Computed values

PBEsol ΔSCF on r²SCAN+rVV10 geometries gives a C atom (in C6H18HfN3; bonded to 3 H and N; one of 6 alike) of the adsorbed product of the step Hf(NMe2)4 → Hf(NMe2)3* + NMe2* on bare GaN(10-10) (coverage 1.01 per nm²) (remark: not checked against measurements; the product may have lower forms) a core-level C 1s binding-energy shift (relative to C bonded to 3 H and N in gaseous Hf(NMe2)4, a mean over 8 such atoms) of 0.43 eV.
LC-ωPBE-D3(BJ)/SMD//B3LYP-D4 predicts that the H3O⁺-assisted cleavage of the Si–N bond of Si(NH2)F2-NH2 (a Si3N4 model cluster) by HF in water (3 more waters included explicitly, 1 mol dm⁻³ etchant with its components already associated, proceeds associatively) (remark: this method missed its lab check) has a Gibbs energy of the first transition state relative to the separated reactants (Si-F forms and H transfer, 25 °C) of 14.8 kJ/mol.
r2SCAN meta-GGA predicts that cleavage along the (111) plane of AlP (aluminum phosphide) [F-43m, #216] (complementary Al- and P-terminated surfaces, initial interplanar distance 2.37 Å at the cleavage plane) has a traction (at a rigid opening of 0.15 Å) of 11.7 GPa, a traction (at a rigid opening of 0.3 Å) of 18.0 GPa, a traction (at a rigid opening of 0.45 Å) of 20.9 GPa, a traction (at a rigid opening of 0.6 Å) of 21.9 GPa, a traction (at a rigid opening of 0.64 Å) of 21.9 GPa and a traction (at a rigid opening of 0.8 Å) of 21.4 GPa.
r²SCAN molecular dynamics gives one impact of a neutral 35 eV Ar atom on bare amorphous Al2O3 (incident along the normal, on a line that passes 0.79 Å from O 0.6 Å below the top and 0.88 Å from Al 1.2 Å below the top, slab at 0 K, depths below the host's highest atom, negative above it) (remark: one trajectory, not a mean; a learned potential made the glass) a kinetic energy of the projectile (at 42.8 fs) of 1.51 eV, a kinetic energy of the projectile (at 66.4 fs) of 1.64 eV, a kinetic energy of the projectile (at 109.7 fs) of 1.94 eV, a kinetic energy of the projectile (at 130.4 fs) of 1.99 eV, a kinetic energy of the projectile (at 149.7 fs) of 2.01 eV and a kinetic energy of the projectile (at 191 fs) of 2.00 eV.
RPBE//rev-vdW-DF2 predicts that the reaction Mo((CH3)3CN)2(N(CH3)2)2* → Mo(CH3C(CH2)(CH3)N)((CH3)3CN)(N(CH3)2)2* + H* on Si-terminated tetragonal MoSi2(112) precovered with 4.8 CH3 per nm² (cell cross-section 1.65 nm^2) (remark: the surface itself rearranges; the layer rearranges into a higher form than its reference, and a lower one may exist; it binds differently on the clean surface) has an energy of the transition state less that on the clean surface, both relative to the gas of 5.21 eV.
HSE06 hybrid DFT gives the V_O-V_O associate in m-hafnium oxide (3-fold Hf-coordinated O site (mean distance 2.08 Å) and 3-fold Hf-coordinated O site (mean distance 2.08 Å), total magnetic moment 1 μB for q = +3 and 0 μB for q = +2) (remark: the pair isn't bound at some charges; the host also self-traps holes; such barriers missed their lab check, and real ones can be far lower) a classical capture barrier from the configuration-coordinate curves (hole capture at charge +2) of 2.32 eV and a Marcus capture barrier (hole capture at charge +2) of 1.49 eV.
HISS predicts that an O vacancy with added 2 H near the interface of amorphous La2O3 on amorphous SiO2 (1.6 Å into the amorphous SiO2 from interface 1) (remark: one site in one model; the defect moves or rebonds away from this site; the passivant doesn't stay bonded at the defect; an unsure charge correction; its depth differs with its charge; not checked against measurements) has a passivation reaction energy (negative if exothermic) exchanging atoms with H2 molecules (Fermi level at mid-gap of amorphous La2O3) of -2.46 eV.
RPBE on rescaled rev-vdW-DF2 geometries gives the Al-terminated Al3Ti(110) slab with Rh substituted at one Al site 4.0 Å below the surface (optimized geometry has Rh off its nominal site) (remark: the same calculation in rev-vdW-DF2 missed its lab check on pure metals) a substitution energy (Rh taken from solid Rh, Al returned to solid Al) of 0.32 eV.
RPBE predicts that a 2-atom Sb cluster on bare C54-TiSi2(001) (lowest form found, including any reaction with the surface) (remark: the same calculation in r2SCAN+rVV10 missed its lab check; it reacts with the surface, and a lower structure may well be missing; the thin slab distorts; the surface is metastable, as it has a lower form) has a binding energy per atom against isolated adatoms (positive if bound) of -0.39 eV and a binding energy per atom against free atoms (positive if bound) of 3.02 eV.
r2SCAN meta-GGA predicts that an O vacancy with added N near the interface of amorphous HfO2 on amorphous InGaZn4O7 (1.0 Å into the amorphous HfO2 from interface 1) (remark: one site in one model; includes a wider rearrangement of the stack; the same calculation in HSE06 missed its lab check) has a transition level above valence band of amorphous InGaZn4O7 (+5/+2) of 0.74 eV.
RPBE//rev-vdW-DF2 gives the reaction Rh(MeCp)(chd)* + H* → Rh(chd)* + MeCpH* on Rh(100) (MeCpH: 1-methylcyclopentadiene, chd: 1,3-cyclohexadiene) (remark: this method puts whole depositions too far uphill; an adsorbed state has a lower form, perhaps behind a barrier) a reaction energy (each species adsorbed separately) of -1.29 eV.
r2SCAN meta-GGA gives cleavage along the (100) plane of CdSe (cadmium selenide) [F-43m, #216] (6.13 Å × 6.13 Å simulation cell, separated along a stepped cut) (remark: not checked against measurements; may depend on the slab's thickness) a relaxed work of separation (both faces together, for the lowest structure found in r2SCAN) of 0.939 J/m².
r²SCAN+rVV10 predicts that rock salt GaN with Be on 4.17% of the cation sites and Hf on 4.17% of the cation sites (stress-free, one quasi-random Ga44Be2Hf2N48 cell) (remark: this method missed its lab check) has an energy relative to the wurtzite phase of 805.6 meV per formula unit.
HSE06 hybrid DFT predicts that polar orthorhombic (space group No. 29) Hf0.5Zr0.5O2 co-substituted with Gd (6.25% of cation sites) and Ti (3.12% of cation sites) plus compensating O-site vacancies (1.56% of O sites) (cell and ions relaxed to zero stress, single Zr15Hf14Gd2TiO63 SQS cell) (remark: not checked against measurements) has a mean optical permittivity of 4.52.
r²SCAN+rVV10//rev-vdW-DF2 gives the reaction Ni(tmeda)Cl2* → Ni(tmeda)Cl* + Cl* on Ni/Si-terminated NiSi(111) precovered with 3.9 I per nm² (1.54 nm² cell, tmeda: tetramethylethylenediamine) (remark: the same calculation in rev-vdW-DF2 missed its lab check on clean surfaces' barriers; may be bound too weakly, as this method favours another spin) an activation barrier from the adsorbed reactant of 0.28 eV.
rev-vdW-DF2 gives the reaction Hf(cyclo[CCHCHCHCH])Cl* → Hf(cyclo[CCHCHCHCH])* + Cl* on Hf/N-terminated HfN(100) (remark: this method puts whole depositions too far uphill) a reaction energy (each species adsorbed separately) of 0.95 eV.
DFT (PBEsol) gives the band of the bend of OH bonded to Si (the 2nd highest in wavenumber of 3 such; 2 modes per cell) at the reacting site after the step Si-O-H* + HfCl4 → Si-O-HfCl3* + HCl (earlier: SiCl4 binds at O-H and loses Cl as HCl, then H2O replaces the grafted group's Cl with OH, releasing HCl (three times)) on α-cristobalite SiO2(101) with 4.9 single silanols per nm² (1.6 nm² cell) (remark: not checked against measurements; the product may have lower forms) an infrared intensity (per cell, field normal to the surface) of 55 km/mol.
HSE06//r²SCAN+rVV10 gives monolayer MoS2 with 1.4 × 10¹⁴ cm⁻² of adsorbed hydrogen (1.40 nm^2 surface supercell) a shift of the vacuum level from the unmodified surface (against the potential deep in the slab) of -0.26 eV.
DFT-LDA predicts that a (001)-stacked superlattice of perovskite-structured SrTiO3 and CaTiO3 (1/3 superlattice, fully relaxed, space group Pmc2₁, pseudocubic axes with a ≤ b) (remark: not checked against measurements) has a lattice constant a of 3.795 Å, a lattice constant b of 3.795 Å, a lattice constant c of 3.783 Å, a volume per formula unit of 54.49 Å³, a mean bond angle at the anions that join octahedra of 156.3 degrees and a largest deviation of a cell angle from 90° of 0.7 degrees.
r²SCAN+rVV10 predicts that the etch step (*Si)2(*SiF)SiF → the surface without it + SiF2(g) (SiF2 leaving, with its neighbour's F; biaxially strained by -2%) on F-Si(100) surface (2×1, 1 F on each dimer atom) (supercell cross-section 1.14 nm²) (remark: the saddle covers only part of the step; so low a frequency is only rough) has a lower bound on the transition state's imaginary frequency of 186 cm-1.
r²SCAN+rVV10 gives the band of the P-Zn stretch of Zn bonded to C and P (mixed with the motion of the slab's own bonds; one mode per cell) at the reacting site after the step Zn(CH3)2(g) + H* → ZnCH3* + CH4(g) (at a surface P atom; with one H on each dimer) on In0.5Ga0.5P(001)(2×2)-H (supercell cross-section 1.3 nm²) (remark: the product may have lower forms) a harmonic wavenumber of 387 cm-1 and a harmonic wavenumber with D in place of H of 383 cm-1.
r2SCAN meta-GGA gives the point defect Cr_Hf in ordered Hf0.5Zr0.5O2 [Pc, #7] (net spin moment: 1 μB for charge +1, 2 μB for charge 0) (remark: from an extrapolated curve; such values missed their lab check) a relaxation energy (charge +1, from the geometry of charge 0) of 0.98 eV and a Huang Rhys factor (charge +1, from the geometry of charge 0) of 27.
optB88-vdW//rev-vdW-DF2 predicts that the reaction 2 WOCl4(g) + 6 HI(g) → W(s) + WO2Cl2(g) + 3 I2(g) + 6 HCl(g) (remark: this method missed its lab check, putting depositions too far uphill) has an electronic reaction energy of 2.15 eV, a reaction free energy with each gas at 1 bar (200 °C) of 0.99 eV, a reaction free energy with each gas at 1 bar (300 °C) of 0.74 eV and a reaction free energy with each gas at 1 bar (400 °C) of 0.48 eV.
PBEsol on HSE06 geometries predicts that the Ti_Ga-V_Ga associate in monoclinic gallium oxide (charge +1, spin 1/2, on the Ga site with 4 O at a mean 1.84 Å and the Ga site with 4 O at a mean 1.84 Å, about C2 symmetry, nucleus: Ga with 6 O at 1.92 to 2.10 Å, 1.99 Å from the atom with the most spin, mean of 4 alike) (remark: the ground state is unsure; may be spin-contaminated) has a quadrupole coupling eQVzz/h of ⁶⁹Ga of 11.0 MHz and a net spin on the atom (in its Voronoi cell) of -0.006 electrons.